Simulation summary

Q: What does PBEsol (partly with r²SCAN force constants) + T-matrix give for carbon-site magnesium in 4H-SiC (P63mc, #186) (4H polytype, quasi-cubic (k) C site, charge +2, 2 unpaired electrons, Mg relaxed off the site) (remark: not checked against measurements; the defect's scattering is probably a little low; a charged defect's resonance can depend on the cell's size; leaves out scattering by the defect's spin or reorientation; from a small supercell, whose images affect the defect strongly)?
A: The lowest resonant phonon-scattering frequency (sharp or broad, from the scattering phase shifts) is 3.0 THz.

Q: What does PBEsol (partly with r²SCAN force constants) + T-matrix give for Mg on Hf's site in monoclinic HfO2 (P21/c) (charge +1, 1 unpaired electron) (remark: not checked against measurements; the defect's scattering is probably a little low; a charged defect's resonance can depend on the cell's size; leaves out scattering by the defect's spin or reorientation; the host's anharmonic force constants fit less well than usual; rough, as a distortion around the defect is nearly unstable)?
A: The lowest resonant phonon-scattering frequency (sharp or broad, from the scattering phase shifts) is 1.7 THz.